First-principles data

HLE17 predicts that a free-standing 2D crystal of ordered Sn0.5Ge0.5Se has an E_vac − E_CBM of 4.11 eV.
HSE06 predicts that a free-standing 2D crystal of ordered NiSe0.5S1.5 has an IP of 5.80 eV.
PBEsol gives La3Zn2 in No. 139 a mean atomic volume of 26.8 A^3/atom.
LDA gives a (001)-oriented film of Nb2Cu (approximately 9 Å thick, with Cr on the outermost Nb sites) a density of states N(E) averaged over approximately E_F ± 0.2 eV of 1.040 states/eV per atom, a spin polarization near E_F of -18.64 % and a highest spin magnetic moment among all atomic sites of 1.818 μ_B.
r2SCAN gives Co3RuNi4Si4 in No. 6 a ρ of 7.825 g/cm³, a mean NN distance of 2.294 angstrom, a length of lattice vector a of 5.117 angstrom, a b lattice parameter of 3.694 angstrom, a c of 7.017 angstrom and a β (conventional cell) of 90.46 degrees.
PBEsol gives a vanadium substitutional on Ti in TiCu2 in No. 227 (1-in-8 replacement) a density of states N(E) averaged over approximately E_F ± 0.4 eV of 1.033 states/eV per atom, a spin polarization near E_F of 25.05 % and a highest spin magnetic moment among all atomic sites of 2.292 μ_B.
PET-OMat-S (machine-learned potential) gives a Zn substitutional on Ag (Zn_Ag) in Co2AgAl in No. 187 (1-in-9 replacement) a substitution energy of -0.87 eV.
HSE06+D3(BJ) predicts that a free-standing 2D crystal of LaTe2S in No. 63 (1-layer) has a density of states N(E) averaged over approximately E_F ± 0.2 eV of 0.139 states/eV per atom.
PBEsol predicts that a (110)-oriented film of Zr3Fe2Cu (approximately 9 Å thick, with Zn on the outermost Cu sites) has a density of states N(E) averaged over approximately E_F ± 0.2 eV of 0.819 states/eV per atom.
PET-MAD-S 1.6 (machine-learned potential) predicts that Cu substituting for Zn in defect chalcopyrite ZnGa2Se4 in I-4 (1 in 5) has a substitution energy of 1.42 eV.
PBEsol predicts that Co3Ni in No. 139 has an elastic modulus C12 of 193.3 GPa, an elastic modulus C13 of 190.5 GPa, an elastic modulus C33 of 340.5 GPa, an elastic modulus C44 of 175.7 GPa, a highest spin magnetic moment among all atomic sites of 1.688 μ_B and a ν (Hill average) of 0.284.
HSE06 predicts that a (1 1 0)-oriented surface of Sc3CP in No. 63 (film 10.0 angstroms in thickness) (remark: doubtful: it includes the strain energy of another functional's geometry) has a surface energy γ of 1.72 J m-2.
HSE06 predicts that a (1 0 0)-oriented surface of Sr2Cu2CoO2Se2 in No. 139 (film 5.8 angstroms in thickness) has an IP of 3.53 eV.
r2SCAN+D3(BJ) predicts that a free-standing 2D crystal of PdSe6I2 in No. 2 (2L) has an E_vac − E_CBM of 4.69 eV.
r2SCAN+SOC gives PdAg3 in No. 59 a mean atomic volume of 16.6 A^3/atom.
BEEF-vdW gives Pt2CuIn4 in No. 166 a density of states N(E) averaged over approximately E_F ± 0.2 eV of 0.438 states/eV per atom.
PET-OMAD-S (machine-learned potential) predicts that ZrIrPtZn in No. 119 has a mean atomic volume of 15.6 A^3/atom.
optB86b-vdW gives a Ta substitutional on Zn (Ta_Zn) in kesterite copper zinc tin sulphide (1-in-5 replacement) (remark: doubtful: it includes the strain energy of another functional's geometry) a substitution energy of 1.31 eV.
MS1 predicts that a (11-20)-oriented film of RuAgCu2 (approximately 8 Å thick, with Pt on the outermost Ag sites) has a density of states N(E) averaged over approximately E_F ± 0.2 eV of 0.710 states/eV per atom.
r2SCAN0 predicts that TaNbO4F2 in No. 44 has a theoretical band gap of 4.80 eV.
PBEsol predicts that Mn2Al5Ga in Pnnm has a heat of formation of -0.21 eV atom⁻¹.
LDA predicts that a (11-20)-oriented surface of RbMgIrCl6 in No. 149 (film 12.5 angstroms in thickness) (remark: doubtful: it includes the strain energy of another functional's geometry) has a surface energy γ of 0.49 J m-2.
LDA gives a (1 0 0)-oriented surface of CaMnNiP2 in No. 119 (film 5.7 angstroms in thickness) a density of states N(E) averaged over approximately E_F ± 0.2 eV of 0.708 states/eV per atom, a spin polarization near E_F of 0.38 % and a highest spin magnetic moment among all atomic sites of 1.737 μ_B.
r2SCAN+D3(BJ) gives the (001) surface of FrVTe2 in C2/c (8.5 Å film) a highest spin magnetic moment among all atomic sites of 2.233 μ_B.
TM gives the neutral Pd vacancy (V_Pd) in HfRhPdSn in No. 216 (vs. pure elements, 32 atoms/cell) (remark: doubtful: it includes the strain energy of another functional's geometry) a formation enthalpy of 1.12 eV.
PBEsol gives Cu2ZnSiO4 in No. 12 a bulk elastic modulus of 162 GPa.
r2SCAN predicts that AuSn2Sb in No. 166 has a mean atomic volume of 25.8 A^3/atom.
r2SCAN predicts that Rb4Al3InBi4H4 in No. 156 has a heat of formation of -0.36 eV atom⁻¹.
PBEsol gives a Cr substitutional on Cu (Cr_Cu) in stannite-type CZGeS (1-in-10 replacement) a substitution energy of 1.09 eV.
LDA predicts that the (101) surface of Ti5CuAl4 in P4/mmm (5.5 Å film) has a work function φ of 3.54 eV.
HSE06 predicts that a (11-20)-oriented surface of ordered Hg0.25Zn0.75Se in No. 156 (film 6.1 angstroms in thickness) has a theoretical E_g (direct) of 2.662 eV.
HSE06+D3 predicts that a sheet of NiO2 in R-3m (1 layer) has a cleavage energy E_cl of 0.27 J m-2.